Calculated properties

Formula; Space group; Functional; Remark; Formation enthalpy [eV/atom]
CdNi5; P-62m; DFT (r2SCAN); doubtful: it includes the strain energy of another functional's geometry; 0.14